stibnite (Sb2S3), F interstitial defect / HSE06 / d_min(F–Sb), q = +1 1.97 Å / d_min(F–Sb), q = -1 2.43 Å